{"formula": "WB2", "sg": "R-3m, No. 166", "case": "neutral boron-site vacancy, simulation box of 36 atoms", "xc": "r2SCAN meta-GGA", "average nearest-neighbor outward relaxation at the defect site [Å]": 0.128, "max. displacement of host atoms [Å]": 0.131}
{"formula": "WMoS3Te", "sg": "Pm", "case": "neutral Te-on-Mo antisite (next to 5 S and 1 Te), 24-atom cell", "xc": "r²SCAN+D3(BJ)", "average nearest-neighbor outward relaxation at the defect site [Å]": 0.178, "max. displacement of host atoms [Å]": 0.227}